KMoOCl4 (space group P2_1/c, No. 14) | r2SCAN+U+rVV10 | total magnetic moment per atom 0.00 Bohr magnetons per atom
Li3FeIn2O6 (space group C2/m, No. 12) | r2SCAN+U | total magnetic moment per atom 0.00 Bohr magnetons per atom
Sc2TaCo5B2 (space group P4/mbm, No. 127) | r²SCAN | total magnetic moment per atom 0.11 Bohr magnetons per atom
CsFeO2 (space group Fd-3m, No. 227) | r2SCAN+U | total magnetic moment per atom 0.00 Bohr magnetons per atom
LiBaGdS3 (space group C2/m, No. 12) | r²SCAN | total magnetic moment per atom 0.00 Bohr magnetons per atom
Fe2NiZn (space group P4mm, No. 99) | r²SCAN | total magnetic moment per atom 1.49 Bohr magnetons per atom
SrPuGeO5 (space group C2/c, No. 15) | r²SCAN | total magnetic moment per atom 0.50 Bohr magnetons per atom
K2OsO3 (space group P6_3/m, No. 176) | r²SCAN | total magnetic moment per atom 0.00 Bohr magnetons per atom
CsCr3S5 (space group C2/m, No. 12) | r²SCAN | total magnetic moment per atom 0.33 Bohr magnetons per atom
MnCr2Se6 (space group C2/m, No. 12) | r2SCAN+rVV10 | total magnetic moment per atom 0.84 Bohr magnetons per atom
Mn2(CO3)3 (manganese(III) carbonate) (space group P-1, No. 2) | r2SCAN+U | total magnetic moment per atom 0.00 Bohr magnetons per atom
Tl2CaNiF6 (space group Fm-3m, No. 225) | r2SCAN+U | total magnetic moment per atom 0.00 Bohr magnetons per atom